First-principles data

We ran DFT-PBE on VMoC2 (space group P4/mmm, no. 123) (on the lattice of TaMoC2) and found that its average nearest-neighbor distance is 2.213 Å and its mean distance between the vanadium site and the 6 closest atoms is 2.213 Å.